DFT results

MgBe2N2 (space group #164) | vdW-DF-cx | energy given off on taking up solid Mg: 0.00 eV per Mg atom
Fe3CoSi8 (space group #12) | r²SCAN | bulk modulus: 191 GPa
amorphous AlYO3/GaN | r²SCAN with hybrid band edges (remark: a learned potential made the glass) | hole barrier: 1.38 eV
NbS2 contact to 1L PbI2 | r²SCAN+rVV10 with HSE06 band edges (remark: this method failed a lab check: a barrier's change between two contacts, against spectra) | electron barrier: 1.91 eV | hole barrier: 0.675 eV
cubic V3Sn(110)/cubic SrTiO3(110) stack | r²SCAN+rVV10 (remark: this method failed a lab check: work of separation) | work of separation: 2.62 J/m²
tetragonal LaOCl(001)/tetragonal PrOI(001) stack | r²SCAN+rVV10 | work of separation: 0.367 J/m² | shortest distance across: 3.78 Å | interface dipole: 0.451 eV
orthorhombic RuB2(001)/monoclinic Ga2O3(100) contact | r²SCAN+rVV10 with HSE06 band edges (remark: this method failed a lab check: a barrier's change between two metals on one substrate) | electron barrier: 0.196 eV | hole barrier: 3.97 eV
trigonal SnS2(0001)/monoclinic ZnV2O6(201) stack | r²SCAN+rVV10 | work of separation: 0.220 J/m² | shortest distance across: 2.95 Å | interface dipole: -0.0705 eV
Pm-3m TlCl(100) on R-3m KSmS2(10-14) | r²SCAN+rVV10 | work of separation: 0.238 J/m² | shortest distance across: 3.08 Å | interface dipole: -0.128 eV
F-43m ZnS(110) on P-43m Cu3TaS4(110) | r²SCAN+rVV10 | work of separation: 0.803 J/m² | shortest distance across: 2.19 Å | interface dipole: 0.285 eV
orthorhombic ScSi(010)/hexagonal Ru7B3(10-10) stack, fit 2 | r²SCAN+rVV10 | work of separation: 4.09 J/m² | shortest distance across: 2.19 Å | contact potential: -2.14 eV
Fm-3m CaF2(111) on Fm-3m RbBr(100) | r²SCAN+rVV10 with HSE06 band edges | valence offset (film less substrate): -2.67 eV | conduction offset (film less substrate): 1.46 eV
tetragonal HfO2(100)/hexagonal GaN(11-20) heterojunction | r²SCAN+rVV10 with HSE06 band edges | valence offset (film less substrate): -1.89 eV | conduction offset (film less substrate): 1.22 eV; vs observed: the interface of GaN with HfO2: valence band offset = 0.3 eV (in size), conduction band offset = 2.5 eV (HfO2's edge is the higher, plasma oxidation of Hf, XPS)
P-3m1 MgO2H2(0001) on Cmc21 Si2N2O(110) | r²SCAN+rVV10 | work of separation: 2.15 J/m² | shortest distance across: 1.01 Å | interface dipole: -3.01 eV
cubic SrO(100)/tetragonal BaO2(001) heterojunction | r²SCAN+rVV10 with HSE06 band edges | valence offset (film less substrate): -0.258 eV | conduction offset (film less substrate): 0.660 eV
Ba2BN2F (space group #62) | r²SCAN | formation energy: -1.97 eV/atom